First-principles data

## TiGe$_{3}$N$_{4}$O$_{2}$ (No. 1)
PBEsol results
remark: doubtful
mean electron effective mass: 3.62 m_e

## Sb$_{4}$S$_{3}$Te$_{3}$ (No. 1), neutral vacant Te site (site 3 of 3), pure-element reservoirs, 40-atom supercell
MACE-MPA-0+D3(BJ) (machine-learned potential) results
formation energy: 1.28 eV

## rock-salt ScN (No. 225), C at the N position, 1 out of 16
MACE-MPA-0 (machine-learned potential) results
substitution energy: 3.55 eV

## SnPbGe2Se4 (Pm)
rVV10 results
remark: doubtful: the cell and its end members may not have kept one structure
energy of mixing from SnGeSe2 and PbGeSe2 in the Pmn21 structure: 8.524 meV/atom

## (10-11)-oriented NiAl$_{4}$ surface (No. 166), 9.8 Å thick layer
PBE results
work function: 4.03 eV

## (1 0 1)-oriented AgAu surface (No. 123), 7.0 Å thick layer
r²SCAN results
work function: 4.82 eV

## InAlPAs (No. 6), neutral vacant P site (site 1 of 3), 24-atom host supercell
r²SCAN results
net spin moment of the cell: 0.924 μB
largest spin moment on one atom: 0.071 μB

## CuInAl, (110)-oriented slab, around 9 angstroms thick, outermost indium swapped out for gallium
PW91 results
remark: doubtful
density of states within about 0.2 eV of the Fermi level: 0.499 states/eV per atom